Computed values

With OFR2, we obtain for HgGeSe (P3m1) an average DOS within approximately ±0.4 eV of the Fermi level of 0.152 states/eV per atom.

With r²SCAN, we obtain for P replacing Te (P_Te) in Ti3S5Te (P3m1) (sublattice concentration 1/4) an average DOS within approximately ±0.4 eV of the Fermi level of 0.267 states/eV per atom.

Calculations on CaLa2In9 (P4/mmm) with LDA yield an average DOS within approximately ±0.4 eV of the Fermi level of 0.504 states/eV per atom.

With HSE06, we obtain for a neutral Ag antisite on the Al site (Ag_Al) in Sc4Ag2ZnAl (R-3m) (32 atoms per supercell) an average DOS within approximately ±0.4 eV of the Fermi level of 0.544 states/eV per atom.